Calculated properties

Compound & Symmetry & System & Theory & Remark & Result \\
\hline
C (carbon) & Fd$\bar{3}$m & carbon interstitial at the Lomer edge dislocation, Burgers vector 1/2⟨110⟩, line along ⟨110⟩, glide plane (001), core structure: 5/7 ring, one defect per 10.1 Å of line & r2SCAN & this method missed its lab check in Si; the crystal between the cell's cores is strongly sheared & dislocation binding energy for a Fermi level 0.05 eV above the valence band maximum, positive if attractive 5.80 eV; dislocation binding energy for a Fermi level 3.5 eV above the valence band maximum, positive if attractive 7.45 eV \\
Si(100)-(2×1), with one OH and one H on each dimer, and every OH on the same side of the row & - & band of the bend of OH bonded to Si (2 modes per cell) at the reacting site before the step O-H* + MoO2Cl2 → O-MoO2Cl* + HCl, 1.2 nm² cell & r²SCAN+rVV10 & not checked against measurements & I$_{IR}$ per cell (E ⊥ surface) 34 km/mol \\
SiO$_2$ (amorphous, OH coverage 4.1 nm⁻²) & - & reaction (O)2Sn(NMe2)2* + H2O → (O)2Sn(NMe2)(OH)* + HNMe2 (co-reactant's ligand exchange; following O-H* + Sn(NMe2)4 → O-Sn(NMe2)3* + HNMe2 and then O-H* + O-Sn(NMe2)3* → (O)2Sn(NMe2)2* + HNMe2; the grafted Sn is bonded to two O of the surface), 1.45 nm² supercell & RPBE//r²SCAN+rVV10 & not checked against measurements; one patch of a glass that a learned potential made & reactant adsorption energy (negative if bound) -0.20 eV; reaction energy from separated reactants to separated products -0.25 eV; reaction energy at the best site found, after byproduct desorption and relative to the separated reactants -0.55 eV; energy of the adsorbed products relative to the separated reactants, prior to desorption -0.97 eV; desorption energy of the gas-phase product 0.72 eV \\
a-Ga-Zn-O (cation ratio Ga:Zn = 1:1) & - & Zn atom (bonded to 4 O; 2.99 Å from the defect) at interstitial H (charge +1; as a hydroxyl; nearest metals Zn at 2.4 Å, Ga at 2.4 Å, Zn at 2.4 Å, Ga at 2.6 Å and Zn at 3.0 Å) & LAK on r²SCAN geometries & such values missed their lab check; a learned potential made the glass & ⁶⁷Zn quadrupole coupling constant (C_Q) 5.6 MHz \\
(0001) facet of Ti$_5$Si$_3$, Si/Ti-terminated, with adsorbed SiCl & - & surface cell area 1.44 nm² & rev-vdW-DF2 & not checked against measurements; at best metastable in rev-vdW-DF2; the program warned about an electronic state & coverage-dependent average formation energy per adsorbate, θ = 5.6 nm⁻², relative to SiH$_4$, HCl and H$_2$ in the gas phase -1.59 eV \\
rhombohedral barium titanium oxide & R3m & substitutional Ag on the Ti site & r²SCAN with HSE06 band edges & - & ZPL (h⁺ capture at q = -3) 2.17 eV; relaxation energy for hole capture in charge state -3 0.67 eV; ΔE$_b$ (classical, nonradiative hole capture, q = -3) 0.84 eV \\
aqueous conversion of [Fe(C6H6O7)(H2O)3] (octahedral, quintet, ligand bound by 1 alcohol OH and 2 carboxyl O, protonated at carboxyl O and coordinated alcohol O) to [Fe(C6H6O7)(H2O)4] (octahedral, quintet, ligand bound by 1 alcohol OH and 1 carboxyl O, protonated at carboxyl O and coordinated alcohol O) & - & balanced by liquid water; ligand, in any protonation state: citrate & ωB97M-V/SMD//B3LYP-D4 with no outer waters & not checked against measurements & standard Gibbs free energy change at 25 °C 13.8 kJ/mol \\
a Si dangling bond (backed by three Si) near the interface of SiO2 on Si0.75Ge0.25(001) strained to Si & - & 0.8 Å into the Si0.75Ge0.25 from interface 2, total charge 0, reaction: Si-H + NH3 → Si-NH2 + H2 & r2SCAN & one path at one site in one model; only H's modes are counted; not checked against measurements & change in forward barrier height due to zero-point energy, for hydrogen -0.171 eV; zero-point energy correction to the forward activation energy, with deuterium -0.121 eV; ZPVE correction to the reverse reaction barrier with H -0.029 eV; zero-point energy correction to the reverse barrier for deuterium -0.021 eV; ZPE correction to the reaction energy (H) -0.142 eV; ΔE$_{ZPE}$ (reaction, D) -0.100 eV \\
BN & F-43m & Be on B's site next to C on B's site, in its lowest form at each charge & DD-r²SCAN & not checked against measurements & P$_{min}$ (q = 0), lowest principal value of the elastic dipole tensor P$_{ij}$ (P > 0 for expansion) 1.8 eV; middle principal value of the elastic dipole tensor P$_{ij}$ at q = 0 (positive = expands the crystal) 2.6 eV; highest principal component of the elastic dipole tensor, P$_{max}$ (charge state 0, positive for expansion of the host) 3.6 eV \\
an α-In2Se3-type monolayer of Ga2SeTe2 (Se-Ga-Te-Ga-Te from the bottom) & - & the polar form is the one with its fourfold metal below, in a form with both metals fourfold, on its own relaxed lattice & r²SCAN+rVV10 & not checked against measurements; rough, as the gap is nearly or fully closed; the gap closes away from the polar form, so it's sensitive to the k-mesh; the polar form is unstable & E − E$_{polar}$ -91.35 meV per 5-atom cell \\
reaction AlH(hfac)* → Al(hfac)* + H* on Cu(111) & - & hfac: hexafluoroacetylacetonate & optB88-vdW//rev-vdW-DF2 & the same calculation in rev-vdW-DF2 missed its lab check & activation energy (E$_a$) relative to the adsorbed reactant state 0.25 eV \\
amorphous phase of In-Ga-Zn-O with 1:4:1 cation stoichiometry & - & Ga atom (with a share of the trapped electrons; neighbours O at 1.91, 1.98 and 2.02 Å; nearest metal Ga at 2.65 Å; 1.55 Å from the defect) at an O vacancy holding one H (charge -1; as H on metal; the missing O was bonded to 2 Ga and 1 Zn; nearest metals Ga at 1.5 Å, Ga at 1.5 Å, Zn at 2.1 Å, Zn at 3.5 Å and Zn at 3.6 Å) & LAK on r²SCAN geometries & such values missed their lab check; a learned potential made the glass; metals trap two of the electrons, and in HSE06 such forms are almost never as stable as charge +1 & ⁷¹Ga quadrupolar coupling constant C_Q -29.3 MHz; EFG asymmetry parameter η 0.21 \\
adsorbate-free GaN(10$\bar{1}$0) & - & ordered monolayer of the sulfonic acid C4H10O3S (R-SO3H → RSO3* + H*, R = butyl, H* on a surface anion), Γ = 3.04 molecules nm⁻², 1/cell & rev-vdW-DF2 & not checked against measurements & monolayer formation energy per molecule from the uncoated substrate and the vapor (negative values favorable) -4.10 eV; grafting energy per unit area from the vapour onto the ungrafted surface (negative = favourable) -12.5 eV/nm² \\
reaction Hf(cyclo[C(CH2)CHCHCHCH])* → Hf* + cyclo[C(CH2)CHCHCHCH]* on Hf/N-terminated HfN(100) & - & - & r²SCAN+rVV10//rev-vdW-DF2 & the same calculation in rev-vdW-DF2 missed its lab check; DFT didn't follow the whole path & activation energy (E$_a$) relative to the adsorbed reactant state 1.62 eV \\
gaseous GaCl2(OiPr) & - & name: dichloro(isopropoxo)gallium & binary-encounter-Bethe (BEB) theory on Hartree-Fock orbitals with an ωB97M-V threshold & this method missed its lab check & peak total electron-impact ionisation cross-section 17.4 Å² \\
an adatom of Ni on the S face on free-standing monolayer WSSe (Janus 2H) & - & - & rev-vdW-DF2 & not checked against measurements & neutral defect formation energy referenced to fcc Ni 1.63 eV \\
gaseous MoO2(NMe2) & - & name: (dimethylamido)dioxomolybdenum & binary-encounter-Bethe (BEB) theory on Hartree-Fock orbitals with an ωB97M-V threshold & not checked against measurements & total electron impact ionisation cross-section at 12 eV 0.445 Å² \\
two-HF pathway for Si–N cleavage of the silicon nitride model cluster Si(NH$_2$)$_2$(OH)-N(SiH$_3$)$_2$ in water & - & associative mechanism, 3 additional explicit waters, preformed etchant complex at 1 mol/L & r²SCAN-D4/SMD//B3LYP-D4 & this method missed its lab check; probably overstates the barrier, as another protonated group would leave first; ωB97M-V's Si-N barriers are far below those from measured etch rates & Gibbs energy of activation at 25 °C taken as the largest increase from the reactants or any preceding minimum 68.2 kJ/mol; per-bond log10 TST rate (rate in s⁻¹) for 1 M preassociated etchant at T = 25 °C 0.8 \\
β-phase Si$_3$N$_4$ (0001) surface with areal densities of 6.0 NH$_2$/nm² and 6.0 NH/nm² & - & gain peak (mostly the C-N stretch of N bonded to C and Mo) in the infrared difference spectrum (after less before, reacting groups only, field normal to the surface, 20 cm-1 line width) of the step N-H* + Mo(NtBu)2(NMe2)2 → N-Mo(NtBu)2(NMe2)* + HNMe2, cell area 1.5 nm² & r²SCAN+rVV10 & not checked against measurements; the product may have lower forms & IR intensity gained per cell (single-line equivalent at equal height) 54 km/mol \\
Mo-site-doped 2H-MoS$_2$ (P63/mmc) with an atomic ratio Hf/(Mo + Hf) of 4.17% (7.7×10²⁰ cm⁻³) & - & layered bulk, periodic dopants (q = 0), undoped r2SCAN+rVV10 cell, w/o SOC & HSE06 on r²SCAN+rVV10 geometries & not checked against measurements & computed energy gap of the pure host crystal 1.489 eV; energy separation of filled and empty bands in the doped crystal at the calculated k-points 0.320 eV \\
adsorbate-free β-Ga$_2$O$_3$(010) & - & Si atom (in H8NSi3; bonded to 2 H and N, and to O of the surface) of reacted trisilylamine (split into H8NSi3 (on Ga and O) and H (on Ga)), surface coverage 0.73 nm⁻² & r²SCAN ΔSCF on r²SCAN+rVV10 geometries & its lab check passed, but had no case like this; the surface is metastable, as it has a lower form; other products may be lower & Si 2p3/2 core-level binding energy (CLBE, from the surface's pre-adsorption vacuum level, aligned to one measured peak) 107.93 eV \\
amorphous In-Ga oxide (In:Ga = 1:2) & - & Ga atom (bonded to 4 O at 1.79 to 1.89 Å), defect-free, quenched sample 3 & r²SCAN with semicore states & such values missed their lab check; a learned potential made the glass & ⁷¹Ga quadrupolar coupling constant C_Q -17.9 MHz \\
Al$_3$Sc (scandium trialuminide) & Pm$\bar{3}$m & free-standing (110) slab, 1.3 nm thick,, 9 atomic planes, Al termination on each side, ordered O adsorption on the top surface at 4.2 atoms nm⁻², [1$\bar{1}$0] transport at 300 K & PBEsol on rescaled r²SCAN geometries & not checked against measurements & ballistic conductance per unit width for a Fermi level shift of -0.2 eV 5.10 G₀/nm; ballistic conductance per unit width for a Fermi level shift of -0.1 eV 6.13 G₀/nm; ballistic conductance per unit width for a Fermi level shift of +0.1 eV 5.18 G₀/nm; ballistic conductance per unit width for a Fermi level shift of +0.2 eV 4.89 G₀/nm \\
reaction Al(CH3CH(CH2)CH3)2(Cp)* → Al(CH3CH(CH2)CH3)2* + (Cp)* on Al/Cu-terminated η2-CuAl(001) (axes b < c < a) & - & - & harmonic transition-state theory on optB88-vdW//rev-vdW-DF2 & the same calculation in rev-vdW-DF2 missed its lab check on barriers & log10(k$_{rev}$/s⁻¹) at 300 °C, per site at unit coverages 7.5; log10 of the reactive sticking coefficient at 300 °C 0.0 \\
Sn_1/α-Al$_2$O$_3$(0001) (adatom on the bare support) & - & - & PBEsol & the same calculation in r2SCAN+rVV10 missed its lab check on barriers & E$_a$ for hopping along the fast-diffusion direction 0.382 eV \\
a-In-Zn-O (cation ratio In:Zn = 2:1) & - & metal atom (of those within 4 Å) whose 1s level changes most at an O vacancy (charge +2) & HSE06 on r²SCAN geometries & such values missed their lab check; a learned potential made the glass; some sites include a lasting rearrangement of the glass & ⁶⁷Zn QCC magnitude (C_Q), avg. of 11 sites where the metal is Zn 37.8 MHz; 11-site minimum of the magnitude of C_Q = eQV_zz/h for Zn-67 where the atom in question is Zn 14.1 MHz; maximum magnitude of the ⁶⁷Zn quadrupolar coupling constant C_Q over 11 sites where that atom is Zn 60.6 MHz; 1σ scatter of absolute ⁶⁷Zn C_Q values over 11 sites occupied by Zn 16.7 MHz; size of the quadrupole coupling C_Q of ⁶⁷Zn, mean over the 5 sites where it's bonded to 3 O 52.2 MHz; size of the quadrupole coupling C_Q of ⁶⁷Zn, mean over the 5 sites where it's bonded to 4 O 27.7 MHz \\
TiN (titanium mononitride) & Fm$\bar{3}$m & (100) cleavage through a layer of substitutional O on N sites, 2.79 O/nm² (1 per 4 in-plane primitive cells), charge-neutral cell, cleaved between planes 2.12 Å apart, Ti and N in the outermost layer of both faces & PBEsol on rescaled r²SCAN geometries & not checked against measurements & relaxed ΔW$_{sep}$ per O atom (bulk-to-surface E$_{seg}$, negative if embrittling) -0.36 eV; relaxed (W$_{sep}$ − W$_{sep}$,pure)/W$_{sep}$,pure -5.5 %; relaxed work of separation W$_{sep}$ (both surfaces combined) 2.81 J/m² \\
O vacancy next to 2 N incorporated in place of 2 O near the interface of an amorphous SiO$_2$ film on amorphous InGaZnO$_4$ in model 2 & - & a-InGaZnO$_4$ side of interface 1, d = 2.3 Å & r2SCAN & one site in one model; the defect moves or rebonds away from this site; an unsure charge correction; a lower structure may be missing; involves a charge at which two N have bonded as N2 or its anion; its depth differs with its charge; not checked against measurements & ΔE$_{pass}$ vs. gas-phase N$_2$ and O$_2$ molecules, negative if exothermic, E$_F$ at the mid-gap of a-InGaZnO$_4$ 4.33 eV \\
amorphous Ga-Zn oxide (Ga:Zn = 5:1) & - & O atom (bonded to 3 Ga; 3.02 Å from the defect) at interstitial H (charge -1; as a hydroxyl; nearest metals Ga at 2.4 Å, Ga at 2.5 Å, Ga at 2.6 Å, Ga at 3.1 Å and Ga at 3.2 Å) & LAK on r²SCAN geometries & such values missed their lab check; a learned potential made the glass; metals trap two of the electrons; includes a lasting rearrangement of the glass & ¹⁷O quadrupole coupling C_Q (eQV_zz/h) 5.44 MHz \\
aqueous cleavage of the Si-C bond of SiF$_3$-CH$_2$NH$_2$ (a cluster model of a low-k film, as made or after a plasma) by HF & - & explicit solvation by 3 further H2O, 1 mol dm⁻³ etchant, by an associative mechanism & DLPNO-CCSD(T)/CBS//B3LYP-D4 plus ωB97M-V/SMD solvation & this method missed its lab check & Gibbs free energy of the reactant complex relative to the separated reactants at 25 °C 0.4 kJ/mol; Gibbs free energy of the first transition state (Si-O bond formation and H transfer) relative to the separated reactants at 25 °C 24.7 kJ/mol; ΔG(INT1, adduct) at 25 °C relative to separated reactants -44.1 kJ/mol; ΔG(isolated reactants → TS2) at 25 °C (Si-F formation and 3 H transfers in TS2) 1.9 kJ/mol; Gibbs free energy of the second intermediate (adduct) relative to the separated reactants at 25 °C -52.4 kJ/mol; TS3 ΔG relative to infinitely separated reactants, Si-C cleavage and H transfer, 25 °C 56.7 kJ/mol \\
gas-phase dissociation Ni(CO)2(NCMe)⁻ → Ni(CO)(NCMe)⁻ (rearranged) + CO & - & NCMe: acetonitrile & ωB97M-V//ωB97X-D3(BJ) & not checked against measurements; the double hybrid and the other functionals disagree; the ion may have a lower form & dissociation energy (T = 0 K) 0.90 eV \\
GaN:Sr,Ge (4.17 and 4.17 cat%, respectively), layered hexagonal structure with the layers fixed flat & - & fully relaxed Ga$_{44}$Sr$_2$Ge$_2$N$_{48}$ supercell, one special quasi-random structure & PBEsol & not checked against measurements & energy relative to the wurtzite phase 451.8 meV per formula unit \\